Calculated properties

SrCa2NSb in P4/mmm; vdW-DF2; volume: 26.0 Å³/atom